compound  symmetry  system  functional  remark  result  experimental value
hexagonal NbPtSi  P63mc  lattice parameters set to HfPtSi values  SCAN+rVV10  -  density of states within about 0.2 eV of the Fermi level 0.941 states/eV per atom  -
tetragonal europium dicarbide  I4/mmm  -  DFT (r2SCAN)  -  density of states within about 0.2 eV of the Fermi level 1.536 states/eV per atom; mean Fermi velocity 0.809 10⁵ m/s; spin polarisation near the Fermi level 93.32 %; largest spin moment on one atom 6.631 μB  -
Ti6GeSi  P-6m2  -  OFR2  -  density of states within about 0.2 eV of the Fermi level 0.870 states/eV per atom  -
HgS  P42/mnm  -  hybrid DFT (HSE06)  -  calculated band gap 0.50 eV  HgS (trigonal): band gap = 2.0 eV (approximate value)
TiSnTe4  P3m1  +1.5% biaxial strain in the (0001) plane, other dimensions held  rVV10  without LO-TO splitting  highest zone-center phonon frequency 205 cm⁻¹  -
rhombohedral ZrSHCl  R3m  -  rVV10  -  volume 17.3 Å³ per atom  -
Mg2CdZnO4  R3m  +1% uniaxial strain along [0001]  DFT (r2SCAN)  -  volume 10.4 Å³ per atom  -
monoclinic YTeH  C2/m  -  rVV10  -  mean distance from the Y site to its 4 nearest neighbours 3.222 Å  -
orthorhombic TiV3C4  Pmm2  -  DFT (r2SCAN)  -  lattice constant a 3.211 Å; lattice constant b 6.432 Å; lattice constant c 4.540 Å; density 4.404 g/cm³; mean distance to the nearest neighbour 1.943 Å  -
In6NP4As  R3  -  DFT (r2SCAN)  -  formation energy -0.27 eV per atom  -
orthorhombic Ta2Nb2AsP3  Pmm2  -  DFT (r2SCAN)  -  volume 16.2 Å³ per atom  -
NiPdIn4  P4/mmm  -  PET-OMat-S (machine-learned potential)  -  formation energy -0.26 eV per atom  -
trigonal BaSrS2O8  P-3m1  -  DFT (PBEsol)  -  formation energy -2.30 eV per atom  -
hexagonal Zr2NbB6  P6/mmm  -  DFT (PBEsol)  -  formation energy -0.98 eV per atom  -
trigonal TiSi2C3  P3m1  -  DFT (r2SCAN)  -  formation energy -0.27 eV per atom  -
tetragonal Mo2CuAl  I4/mmm  lattice parameters set to V2CuAl values  DFT (r2SCAN)  -  calculated band gap 0.00 eV  -
rhombohedral AgZn2Ga  R3m  +2.25% [1-100]/[11-20] shear strain  DFT (PBEsol)  -  density of states within about 0.2 eV of the Fermi level 0.275 states/eV per atom; mean Fermi velocity 9.946 10⁵ m/s; energy relative to the unstrained cell 0.377 meV/atom; shear stress 0.343 GPa  -
Pb2SiGe3  P3m1  -  PET-OMat-S (machine-learned potential)  -  formation energy 0.28 eV per atom  -
hexagonal MgCuP  P63mc  -  DFT (r2SCAN)  -  formation energy -0.46 eV per atom  -
rock-salt magnesium selenide  -  +4.5% (110) biaxial strain, out-of-plane dimension fixed  MN12-L  -  calculated smallest direct gap 3.350 eV  unstrained MgSe (zinc blende, F-43m): band gap = 4.05 eV (300 K)
orthorhombic WNbC2  Pmm2  -  DFT (r2SCAN)  -  volume 11.0 Å³ per atom  -
monoclinic KHBrI  Pm  -  hybrid DFT (HSE06)  -  calculated band gap 4.80 eV  -
tetragonal LaZn2Al2  P4/mmm  -  DFT (PBEsol)  -  density of states within about 0.2 eV of the Fermi level 0.290 states/eV per atom; shear modulus (Hill average) 63.45 GPa; Young's modulus (Hill average) 151.4 GPa; elastic constant C11 152.2 GPa; elastic constant C12 34.64 GPa; elastic constant C13 54.57 GPa  -
tetragonal AgHg2AlTe4  I-42m  at a pressure of 1.5 GPa  DFT (LDA)  doubtful: the gap is so narrow that the bands may be crossed or inverted  calculated band gap 0.12 eV  -